Calculated properties

With r2SCAN, we obtain for C on S's site in 2H-MoS2 (space group P63/mmc) (2H polytype, at the measured lattice, charge -1, C3v symmetry, atom: the defect's C, with 3 Mo as neighbours) a largest eigenvalue of the on-site force-constant matrix (all other atoms held fixed) of 14.6 eV/Å², a second-largest eigenvalue of the single-atom Hessian (all other atoms frozen) of 14.3 eV/Å² and an on-site force constant along the softest direction (all other atoms fixed) of 13.8 eV/Å².

With r2SCAN, we obtain for a Zn atom (bonded to 5 O; 2.75 Å from the defect) at an O vacancy with one H 2.4 Å away (charge -1; as H on metal; the missing O was bonded to 1 In and 2 Zn; the metals nearest to the vacant site are Zn at 1.5 Å, Zn at 1.6 Å, In at 2.4 Å, Zn at 2.8 Å and Zn at 2.9 Å) in a-In–Ga–Zn–O with cation ratio In:Ga:Zn = 5:1:6 (remark: not checked against measurements; a learned potential made the glass; it may ionize in a larger cell; metals trap two of the electrons, and in HSE06 such forms are almost never as stable as charge +1; without the cell's charged background, about 0.2 eV higher per unit of positive charge; with the core hole its sign may differ) an initial-state Zn 1s binding energy relative to the average for zinc in the defect-free film of 0.11 eV and a Zn 1s BE shift (initial state only, same atom, defective minus pristine) of 0.02 eV.

Calculations on fluorine substituting for oxygen in amorphous InGaZnO$_{4}$ (at an O site originally bonded to Ga at 1.91 Å, In at 2.14 Å, In at 2.26 Å, In at 2.33 Å) with HSE06 (relaxed in HSE06) (remark: a learned potential made the glass; not checked against measurements; one site in one model) yield a Fermi level, counted upwards from the conduction band minimum, at which the ion takes two electrons and parts into a neutral O vacancy and a distant ion (charge +1) of 0.99 eV.

Calculations on the gas-phase dissociative ionization e⁻ + CoH(cod) → Co(cod) + H⁺ + 2 e⁻ (cod: 1,5-cyclooctadiene) with B2GP-PLYP-D3(BJ)//ωB97X-D3(BJ) (remark: not checked against measurements; a ground state's spin is unsure; spin-contaminated; an electronic state is unsure) yield a minimum energy thermochemically required for the reaction at 0 K of 16.04 eV.

Calculations on Ir(acac)3* -> Ir(acac)2* + acac* on Ir(111), CO precoverage 3.7 per nm² (1.61 nm² cell, acac: acetylacetonate) with harmonic transition-state theory on r2SCAN+rVV10//rev-vdW-DF2 (remark: the same calculation in rev-vdW-DF2 missed its lab check on clean surfaces' barriers; DFT didn't follow the whole path; may be too fast, as any rise to the separated fragments isn't counted) yield a log10(k$_{1}$/s⁻¹), forward step, T = 200 °C of -2.3, a log10(k$_{1}$/s⁻¹), forward step, T = 300 °C of 0.5 and a log10(k$_{1}$/s⁻¹), forward step, T = 400 °C of 2.4.

Calculations on an O atom (bonded to 2 Zr at 2.02 to 2.15 Å and 1 Hf at 2.29 Å; 2.1 Å from the defect's centre; 4.0 Å into the orthorhombic Hf0.5Zr0.5O2 from the electrode's outer plane that the polarization points towards) at an O vacancy (2.0 Å into the orthorhombic Hf0.5Zr0.5O2 from the electrode's outer plane that the polarization points towards) in a stack of W(001)/o-Hf$_{0.5}$Zr$_{0.5}$O$_{2}$/W(001) capacitor with r2SCAN ΔSCF (remark: atoms' shifts narrowly missed their lab check; one small model of the interface) yield a defect-induced shift in the O 1s binding energy of the same atom of -0.10 eV.

Calculations on an In atom (bonded to 6 O at 2.14 to 2.29 Å) in amorphous In-Zn oxide (In:Zn = 1:1) (defect-free, quenched sample 6) with HSE06 on r2SCAN geometries (remark: such values missed their lab check, which had only other elements; a learned potential made the glass) yield a ¹¹⁵In quadrupolar coupling constant C_Q of -82 MHz.

Calculations on a C atom (in C4H10Ga; bonded to 2 H, C and Ga; C-C 1.54 Å, C-Ga 1.97 Å) of the adsorbed product of the step O-H* + GaEt3 → O-GaEt2* + C2H6 on (010)-oriented β-Ga$_{2}$O$_{3}$ with a hydroxylated surface (terminal OH: 5.8 × 10¹⁴ cm⁻², bridging OH: 5.8 × 10¹⁴ cm⁻²) (coverage 0.73 per nm²) with PBEsol ΔSCF on r2SCAN+rVV10 geometries (remark: its lab check passed, but had no case like this; the product may have lower forms) yield a C 1s binding energy (referenced to the vacuum level of the adsorbate-free surface, calibrated to one measured line) of 288.52 eV.

Calculations on TiO(CH$_{3}$CH(CH$_{3}$)O)2(ad) on the (100) face of TiN ending in a mixed N–Ti layer with rev-vdW-DF2 yield a net QTAIM charge on the adsorbate of -0.54 e, a ΔΦ upon adsorption (1 adsorbate per 1.34 nm²) of -0.33 eV and an upper end of the adsorbate's harmonic vibrational spectrum of 3012 cm⁻¹.

With r2SCAN+rVV10, we obtain for an unsupported (112) nanosheet comprising 8 cationic layers of t-Hf$_{0.5}$Zr$_{0.5}$O$_{2}$ (P42/nmc) (indexed on a 3.6 × 3.6 × 5.2 Å cell, Hf and Zr in alternate planes, with 3 HCl taken up on each face per 37 Å² cell) (remark: the same calculation in HSE06 missed its lab check; it may have no barrier to the lower form; sensitive to the arrangement of H; only metastable; the k-mesh can miss a band edge) a bulk-referenced IP of the surface with the higher vacuum energy of 9.03 eV and a bulk-referenced ionization potential on the side with the lower vacuum level of 8.88 eV.

Calculations on an O atom (bonded to 1 In and 2 Ga; 3.82 Å from the defect) at an O vacancy holding one H (charge -1; as H on metal; the missing O was bonded to 1 In and 2 Ga; nearest metals Ga at 1.3 Å, Ga at 1.8 Å, In at 2.4 Å, Ga at 3.1 Å and Ga at 3.6 Å) in non-crystalline In-Ga oxide of metal composition In:Ga = 1:5 with r2SCAN (remark: such values missed their lab check; a learned potential made the glass; the structure isn't a minimum in HSE06; it may ionize in a larger cell; metals trap two of the electrons, and in HSE06 such forms are almost never as stable as charge +1) yield an electric quadrupole coupling constant C_Q of the O-17 nucleus of 5.73 MHz and a quadrupolar asymmetry parameter η$_{Q}$ of 0.23.

Calculations on a C atom (bonded to 3 H and C; one of 4 alike) of intact adsorbed Hf(OEt)4 on amorphous SiO$_{2}$ with 4.1 Si-CH$_{3}$ groups/nm² (coverage 0.34 per nm²) with PBEsol ΔSCF on r2SCAN+rVV10 geometries (remark: its lab check passed, but had no case like this; one small patch, and a learned potential made the glass) yield a C 1s binding energy (referenced to the vacuum level of the adsorbate-free surface, calibrated to one measured line) of 289.40 eV.